Calculated properties

## thortveitite-type magnesium pyroarsenate
r2SCAN meta-GGA results
hole mass in the heaviest direction: 4.23 mₑ
holes' distance to the next band at their edge: 0.38 eV
electrons' least distance to the next band, among the states near their edge: 3.40 eV
holes' least distance to the next band, among the states near their edge: 0.11 eV
distance from the electrons' edge to the other spin's: 0.00 eV
distance from the holes' edge to the other spin's: 0.00 eV

## Na₄O(O₂) (space group P2/m)
DD-r2SCANH results
calculated band gap: 5.21 eV